DFT results

SCAN run on ordered Hf1.5Ti1.5CrN4 in Immm, No. 71 finished: density of states within about 0.4 eV of the Fermi level = 0.359 states/eV per atom, spin polarisation near the Fermi level = 0.22 %, largest spin moment on one atom = 2.668 μB